formula, symmetry, method, result, measured
AsAu5Sr6, "Immm, #71", r²SCAN, average Bader volume of Sr 19.5 Å^3; average Bader volume of Au 35.6 Å^3; average Bader volume of As 37.5 Å^3, -
Se4Sn3Sr, "Cmmm, #65", r²SCAN+rVV10, formation energy -0.89 eV atom⁻¹, -
CsF6RbRh, "P3m1, #156", r²SCAN, valence-band separation Ev1 − Ev2 within the VBM spin channel 0.00 eV, -
RbKSnBr4, I4mm, r²SCAN+rVV10, formation energy -1.43 eV atom⁻¹, -
Sc4PdAgGa2, R-3m, r²SCAN, mean net atomic charge of Sc from Bader analysis 1.52 e; mean net atomic charge of Pd from Bader analysis -1.77 e; mean net atomic charge of Ag from Bader analysis -1.32 e; mean net atomic charge of Ga from Bader analysis -1.49 e, -
HfRh4Zn2Ge, P4/mmm, r²SCAN, Hf-site Vzz 1.47 ×10²¹ V/m²; (Vxx − Vyy)/Vzz at the Hf site 0.00; unsigned quadrupole coupling constant (QCC) of Hf 120 MHz; frequency of the uppermost Hf NQR line 25.7 MHz; Rh-site Vzz -2.60 ×10²¹ V/m²; (Vxx − Vyy)/Vzz at the Rh site 0.43, -
La4InSnO, Cmcm, r²SCAN, DOS at EF 0.82 per eV per atom, -
Al3C3Cr4Nb2, "C2/c, #15", r²SCAN, maximum integrated spin magnetization within an atomic sphere 1.17 μ_B; energy difference E_non-AM − EAM between the most stable non-altermagnetic and altermagnetic orders -33 meV per magnetic atom, -
MgNiZn4, "Pmma, #51", r²SCAN, average Bader volume of Mg 6.0 Å^3; average Bader volume of Ni 14.2 Å^3; average Bader volume of Zn 16.4 Å^3, -
Ni2PtW, "Pnma, #62", r²SCAN, W 5d projected DOS at the Fermi level (states/eV per W atom) 0.86; Ni 3d projected DOS at the Fermi level (states/eV per Ni atom) 0.45; Pt 5d projected DOS at the Fermi level (states/eV per Pt atom) 0.30, -
Cs3PdF6, P4/mnc, r²SCAN, electron mass m* in the basal (ab) plane 2.5 m0, -
Ca2Li3PaS6, "C2/m, #12", r²SCAN, Pa 6d orbital occupancy per atom 2.8; Pa 5f orbital occupancy per atom 1.7; Pa 5f-band center vs. VBM (occupied states) -0.76 eV; S 3p orbital occupancy per atom 5.0; S 3p-band center vs. VBM (occupied states) -1.28 eV, -
Cl8K2MnTl, "P-1, #2", r²SCAN+U+rVV10 shifted to the HSE06 gap, n(589 nm) at 27° from the a axis 1.79; n(589 nm) at 51° from c 1.99; 589 nm refractive index along an indicatrix axis inclined at 49° to b 2.02, -
Sc2MgIr4In, P4/mmm, r²SCAN, ρλ along the worst axis 13.8 ×10⁻¹⁶ Ω m², -
Mg9Sc11Zn4, "Cmmm, #65", r²SCAN, nearest-neighbour Sc–Zn distance 2.80 Å; nearest-neighbour Mg–Zn distance 2.91 Å; nearest-neighbour Sc–Mg distance 3.06 Å, -
Al2Ca3F14Na2, "I2_13, #199", r²SCAN, energy above hull (E_hull) 0.0 meV per atom; cohesive energy Ec 5.22 eV atom⁻¹; density ρ 3.04 g/cc, "density = 2.974 g/cm³ (verneite, from unit cell and empirical formula of natural sample, X-ray density)"
Cu5Mo3O30Sr10W2, "P-1, #2", r²SCAN, energy above hull (E_hull) 36 meV per atom; cohesive energy Ec 5.55 eV atom⁻¹; density ρ 6.26 g/cc; formation energy E_f calculated with spin–orbit coupling (SOC) -2.438 eV atom⁻¹, -
Co2Ge2Np, "I4/mmm, #139", r²SCAN, nearest-neighbour Co–Ge distance 2.34 Å; nearest-neighbour Np–Ge distance 3.16 Å, -
PdPt3Sr4, "Pmm2, #25", r²SCAN, nearest-neighbour Pd–Pt distance 2.74 Å; dNN(Pt–Pt) 2.77 Å; nearest-neighbour Sr–Pt distance 3.15 Å, -
AuGa2Ti2, "P4/mbm, #127", r²SCAN, ε′(633 nm) 7.2; ε2 at 633 nm 23, -
Ag3F14Zr2, "P-1, #2", r²SCAN shifted to the HSE06 gap, n(589 nm) at 32° from c 1.59; n(589 nm) at 54° from the a axis 1.80; 589 nm refractive index along an indicatrix axis inclined at 45° to b 2.14, -
beta-MgC2O4·2H2O, "Fddd, #70", r²SCAN+rVV10, computed smallest valence-to-conduction band separation at the same k-point 4.42 eV, -
BrCl5MnRb2, "I4mm, #107", r²SCAN+U+rVV10, average Bader volume of Rb 26.2 Å^3; average Bader volume of Mn 8.5 Å^3; average Bader volume of Br 32.7 Å^3; average Bader volume of Cl 29.2 Å^3, -
La2NiSi3, "P6/mmm, #191", r²SCAN, unscreened intraband plasma energy 2.79 eV; minimum Drude plasma frequency over polarization directions 2.64 eV; position of the lowest plasmon resonance 14.06 eV; solar absorptivity of the opaque material 51 %; daylight transmittance of a 10 nm film 25 %; hyperbolic window width 0.00 eV, -